Computed values

* GaAs (F-43m), Mn on Ga's site at the coherent twin boundary on (111), a rotation twin, charge -1: PBEsol on rescaled r²SCAN geometries (VASP) (remark: not checked against measurements; uncertain by about 0.005 eV from the potential step across the fault) segregation energy (on the site nearest the fault plane, negative if bound, from the side of the polar fault on which the guest's energy is lower) -0.015 eV
* single Sc-for-Cu substitution 1.0 Å under the terminating Al plane of θ-CuAl2(001), relaxed Sc position: off-site: rev-vdW-DF2 (remark: this method missed its lab check on pure metals; a whole plane shifted sideways, so it may depend on the slab's size; reference state: in this small cell a structure with slid planes lies lower) segregation energy (from the like site 3.5 Å deep, negative if this site is favored) -1.05 eV
* ZnS (zinc sulfide) (F-43m), Al substituting for Zn at an intrinsic stacking fault (ISF) on (111), charge state +1: r2SCAN (remark: not checked against measurements) segregation energy (on the site nearest the fault plane, negative if bound, from the side of the polar fault on which the guest's energy is lower) 0.003 eV, segregation energy (on the lowest site near the fault, negative if bound, from the side of the polar fault on which the guest's energy is lower) -0.010 eV
* hydrogen substituting for a single nickel atom 0.7 Å beneath the nickel-terminated (100) surface of delta-Ni2Si, b < a < c, H sits off-centre in its vacancy, formation of the vacancy included: r²SCAN+rVV10 on rescaled rev-vdW-DF2 geometries (remark: the same calculation in rev-vdW-DF2 missed its lab check on pure metals) segregation energy (from the like site 3.8 Å deep, negative if this site is favored) -1.20 eV
* Hf (P63/mmc), Cr on Hf's site at the I2 stacking fault on (0001): r2SCAN (remark: not checked against measurements) segregation energy (on the site nearest the fault plane, negative if bound) -0.072 eV, segregation energy (on the lowest site near the fault, negative if bound) -0.135 eV
* one zirconium atom incorporated on the silicon sublattice of CoSi at 0.6 Å below the Co/Si-terminated (100) face: BEEF-vdW on rescaled rev-vdW-DF2 geometries (remark: the same calculation in rev-vdW-DF2 missed its lab check on pure metals) segregation energy (from the like site 4.4 Å deep, negative if this site is favored) -1.08 eV
* In substituting for one Ni atom at a depth of 1.4 Å in Al-terminated NiAl(100), relaxed In position: off-site: rev-vdW-DF2 (remark: this method missed its lab check on pure metals; metastable, as the impurity lies over 1 eV lower away from the site) segregation energy (from the like site 4.3 Å deep, negative if this site is favored) -0.80 eV
* Pt (Fm-3m), P on Pt's site at the coherent twin boundary on (111): RPBE on r²SCAN geometries (remark: not checked against measurements; a lower structure may be missing) segregation energy (on the site nearest the fault plane, negative if bound) -0.271 eV
* Os (P63/mmc), substitutional Ge solute on the Os site at the (0001) deformation fault (I2): PBEsol on r²SCAN geometries (remark: not checked against measurements; the reference site may not be converged) segregation energy (on the site nearest the fault plane, negative if bound) -0.622 eV
* Sc in place of one Rh atom in the top plane of the Rh(110) surface: RPBE on rescaled rev-vdW-DF2 geometries (remark: the same calculation in rev-vdW-DF2 missed its lab check on pure metals; reference state: run without spin, though it may be magnetic) segregation energy (from the like site 5.2 Å deep, negative if this site is favored) -0.69 eV
* C (Fd-3m), interstitial H at the intrinsic stacking fault on (111), charge +1: HSE06 on r²SCAN geometries (VASP) (remark: not checked against measurements; a relaxation didn't converge) segregation energy (on the lowest site in the fault, negative if bound) -0.187 eV